Computed values

At the MS-PBEl level, a neutral Ni-on-Bi antisite in Ni2In2Bi (P3m1) (30-atom cell, from the pure elements) (remark: doubtful: it includes the strain energy of another functional's geometry) shows a ΔEf of 0.01 eV. According to HSE06 hybrid DFT, InGeI₃(110) (Cmcm) (16.5 Å thin film) has a mean nearest-neighbour distance of 2.925 Å, a vertical distance between the film's topmost and bottommost nuclei of 15.81 Å and a minimum interatomic distance of 2.725 Å. At the r2SCAN meta-GGA level, SnGe₂Se₆ (C2/c) shows a cell volume per atom of 29.2 A^3/atom. According to N12, titanium diselenide (R-3m) has an average DOS within approximately ±0.2 eV of the Fermi level of 0.314 states/eV per atom and an average electron speed at the Fermi level of 3.581 10⁵ m/s. According to r2SCAN meta-GGA, Sn₃As₂S₆(10-11) (P-3) (13.2 Å thin film) has an ionization potential of 4.81 eV. At the DFT-LDA level, the (010) surface of In4AsSb3 (C2/m) (6.2 Å film) (remark: doubtful) shows an average DOS within approximately ±0.2 eV of the Fermi level of 0.596 states/eV per atom. According to r2SCAN meta-GGA, Ti₂CuSn (P4/mmm) has a lattice parameter a of 3.981 Å and a lattice parameter c of 4.148 Å. At the DFT (PBEsol) level, YAuCuIn (F-43m) shows a formation energy per atom of -0.53 eV atom⁻¹.